Simulation summary

Tl₂MnSnTe₄(100) slab [No. 121], 12.6 Å film by optB88-vdW (remark: not the ground state) → net moment 0.62 μB per atom
TaNb₂Ru₅(100) slab [No. 55], 5.4 Å film by HISS → density of states within about 0.2 eV of the Fermi level 0.707 states/eV per atom
ordered In₀.₅Ga₀.₅P₀.₅Sb₀.₅(11-20) slab [No. 156], 6.3 Å film by r2SCAN → theoretical smallest direct gap 0.836 eV
TeO3 [C2/m], sheet, 2 layers by rVV10 → mean electron mass 0.45 electron masses
Co₂AlSi₂ [No. 164], point defect Zn(Al), 1 in 9 by r2SCAN+SOC → substitution energy 0.99 eV
Ba₃Ir₄Ge₄ [No. 121], point defect Co(Ir), 1 in 12 by r2SCAN → density of states within about 0.4 eV of the Fermi level 0.530 states/eV per atom
YLuS3 [Cmcm] by PBEsol → energy of formation -2.10 eV per atom
Fr2Pd3Te4 [Fmmm], (110) surface, 11.9 Å film by MS0 → ionization potential 3.29 eV
PtAu2 [P-3m1] by vdW-DF2 → density of states within about 0.2 eV of the Fermi level 0.414 states/eV per atom, mean Fermi velocity 8.271 10⁵ m/s
Fe₂Co₅Pt [No. 160] by PBEsol → energy of formation 0.08 eV per atom
TaAsO₅(100) slab [No. 85], 13.3 Å film by r2SCAN → electron affinity 5.04 eV
Pd3CuGa2 [P4/mmm], (110) surface, 4.4 Å film by PBEsol (remark: doubtful) → work function 4.80 eV
Ni2AuSn2 [P3m1] by r2SCAN → lattice constant a 4.287 Å, lattice constant c 5.310 Å
Rb2RuCl5Br [I4mm], (100) surface, 3.5 Å film by r2SCAN → electron affinity 5.47 eV
ZrSnS₂Se₂ [No. 12], point defect Te(Se) (next to 1 Sn and 2 Zr), 1 in 8 by MACE-MPA-0+D3(BJ) (machine-learned potential) → substitution energy 0.60 eV
Ta₇Cr₆(10-11) slab [No. 166], 4.2 Å film by N12 → density of states within about 0.2 eV of the Fermi level 1.375 states/eV per atom